| Formula | System | Theory | Remark | net Ru growth per cycle at 200 °C [atoms/nm²] | net Ru growth per cycle at 300 °C [atoms/nm²] | net Ru growth per cycle at 400 °C [atoms/nm²] |
|---|---|---|---|---|---|---|
| thermal ALD of Ru on Ru(0001) from Ru(chd)(CO)3, then (CH3)2NNH2 | doses: 10 Pa for 2 s then 100 Pa for 10 s, with 5 s purges, chd: 1,3-cyclohexadiene | a mean-field microkinetic model on optB88-vdW//rev-vdW-DF2 (worse than guessing on published processes) | this model missed its lab check; the model has no sink for the precursor's carbon, so any that stays limits growth; unlimited, CVD-like growth from an endless supply of gas, with solid C favoured | 75 | 6800 | 120000 |